Computed values

LDA on r2SCAN+rVV10 geometries gives the Mo/o-Hf$_{0.5}$Zr$_{0.5}$O$_{2}$/Mo stack in short circuit ((001)-oriented Pca2_1 film, (110)-oriented metal) (8 cation planes thick, ordered alloy, bcc Mo strained to fit the film, abrupt single-domain model, polarization counted from cubic fluorite, with Ti in place of all the outermost cations at its top interface, polarized away from the top interface) (remark: not checked against measurements) an out-of-plane electric field in the film (negative if it opposes the polarization) of 2.0 MV/cm. RPBE on r2SCAN+rVV10 geometries gives the short-circuited TaC(111)/wz-ZnO(0001)/TaC(111) heterostructure with each electrode terminated by its C plane (8 cation layers thick, rock-salt TaC strained to match the film, abrupt interfaces, single domain) (remark: not checked against measurements; carriers spilled into the film in r2SCAN+rVV10, so barriers and fields reflect a pinned band edge, not the interface) an out-of-plane electric field in the film (negative if it opposes the polarization) of 9.0 MV/cm. RPBE on r2SCAN+rVV10 geometries predicts that a shorted capacitor of polar (Pca21) Hf0.5Zr0.5O2 (001) between RuAl(110) electrodes (8 cation planes thick, ordered alloy, CsCl-type RuAl strained to fit the film, abrupt single-domain model, polarization counted from cubic fluorite) (remark: not checked against measurements) has an out-of-plane electric field in the film (negative if it opposes the polarization) of 0.4 MV/cm. RPBE on r2SCAN+rVV10 geometries predicts that a shorted capacitor of tetragonal (P4mm) KNbO3 (001) between V(001) electrodes (16 cation planes thick, ending in NbO2 below and KO above, bcc V strained to fit the film, abrupt single-domain model, polarized away from the top interface, reached by spontaneous reversal from the opposite polarity) (remark: not checked against measurements; the electrode is strained by up to 5.8%; sensitive to the k-mesh; carriers spilled into the film in r2SCAN+rVV10, so barriers and fields reflect a pinned band edge, not the interface) has an out-of-plane electric field in the film (negative if it opposes the polarization) of 0.5 MV/cm. PBEsol on r2SCAN+rVV10 geometries gives ferroelectric t-BaTiO$_{3}$(001) (P4mm) between (001)-oriented platinum plates with no voltage across them (17 cation layers with BaO termination, fcc Pt coherently strained to the film in-plane, ideal abrupt interfaces, single domain, full Sr substitution of the outermost cation plane at the top interface, polarization directed away from the bottom interface) (remark: not checked against measurements) an out-of-plane electric field in the film (negative if it opposes the polarization) of -0.4 MV/cm. RPBE on r2SCAN+rVV10 geometries gives a shorted capacitor of polar (Pca21) Hf0.5Zr0.5O2 (001) between W(110) electrodes (8 cation planes thick, ordered alloy, bcc W strained to fit the film, single domain, polarization counted from cubic fluorite, with Ge in place of all the outermost cations at its top interface, polarized toward the top interface) (remark: not checked against measurements; an interface reacted) an out-of-plane electric field in the film (negative if it opposes the polarization) of -0.4 MV/cm. TASK on r2SCAN+rVV10 geometries predicts that a shorted capacitor of tetragonal (P42/nmc) ZrO2 (100) between O-ended IrO2(100) electrodes (8 cation planes thick, clamped to the polar phase's lattice, pseudocubic indices, fourfold axis in the plane along the polar phase's long axis, rutile IrO2 strained to fit the film, single domain) (remark: not checked against measurements) has an out-of-plane electric field in the film (magnitude) of 0.0 MV/cm. LDA on r2SCAN+rVV10 geometries predicts that a polar Pca2_1 Hf$_{0.5}$Zr$_{0.5}$O$_{2}$(001) slab between the N faces of two NbN(111) electrodes shorted together (8 cation layers, ordered alloy, rock-salt NbN strained to match the film, abrupt interfaces, single domain, polarization referenced to cubic fluorite) (remark: not checked against measurements; an electrode reconstructed) has an out-of-plane electric field in the film (negative if it opposes the polarization) of 9.3 MV/cm.